DFT results

* bare TiN(100), surface Ti atom (bonded to 5 N, and to F of the adsorbate; 0.1 Å below the adsorbate-free surface's top heavy atom) beside reacted hexafluorobutadiene (split into C4F5 (on Ti) and F (on Ti)), coverage 0.86 per nm²: r²SCAN ΔSCF on r²SCAN+rVV10 geometries (remark: its lab check passed, but had no case like this; its calibration, in a metal, may not carry over; other products may be lower) Ti 2p3/2 XPS peak position on a Fermi-referenced binding-energy scale calibrated with one measured line 454.94 eV